DFT results

According to TASK, a Si dangling bond (backed by three N) with Al in place of the Si near the interface of SiO2 on Si3N4 (2.0 Å into the amorphous Si3N4 from interface 1) (remark: one site in one model; shallow levels aren't counted) has an equilibrium trap charge state with EF at Ev of a-Si3N4 of 0.00 e and a stable charge state with the Fermi level at the conduction band minimum of a-Si3N4 of -3 e.